Calculations on Mg3Ir2ZnSi2 (P3m1) with r2SCAN yield a N(E_F) with SOC of 0.18 per eV per atom and a cohesive energy per atom with spin-orbit coupling (SOC) of 4.18 eV per atom.
Calculations on Hf3Rh2PdAl3 (P-62m) with r2SCAN yield a N(E_F) with SOC of 0.45 per eV per atom.
Calculations on MgAuAs (P63mc) with r2SCAN yield a N(E_F) with SOC of 0.06 per eV per atom.
Calculations on MoOs3 (P63/mmc) with r2SCAN yield a N(E_F) with SOC of 0.80 per eV per atom.
With r2SCAN, we obtain for CsAu3Si (C2/m) a N(E_F) with SOC of 0.22 per eV per atom.
Calculations on Sc4ZnC2Bi (P-6m2) with r2SCAN yield a N(E_F) with SOC of 0.44 per eV per atom.
With r2SCAN+rVV10, we obtain for Ca2InBi5 (Cmmm) a N(E_F) with SOC of 0.59 per eV per atom.
With r2SCAN, we obtain for SrMg2Au4Zn (R-3m) a N(E_F) with SOC of 0.31 per eV per atom.